Crystal, Space group, Case, Theory, Remark, Result
MoCoSi, Pnma, -, DFT-PBEsol, -, calculated electronic band gap 0.00 eV
Ba4SbTe2Cl, "I4/mmm, #139", -, SG4, -, formation energy per atom -1.65 eV atom⁻¹
BaCu2S2, I4/mmm, +0.75% uniaxial strain along [110], DFT-PBEsol, without LO-TO splitting, highest-frequency Γ mode without LO–TO splitting 297 cm^-1
Pd5ZnAl2, "Cmmm, #65", -, DFT-r2SCAN, -, calculated density 9.460 g/cm^3; avg. NN distance r_NN 2.618 Å; a-axis length 7.182 Å; lattice constant b 8.033 Å; unit cell dimension c 3.964 Å; average nearest-neighbor distance at the 12-coordinate Pd site 2.736 Å